Simulation summary

Within RPBE, MnP-type NiSi with Co substituted on Ni sites at the (101) twin boundary (1.01 nm² per solute atom) (remark: not checked against measurements) is found to have a segregation energy from a substitutional site in bulk NiSi (negative if bound) (most stable site) of 0.07 eV.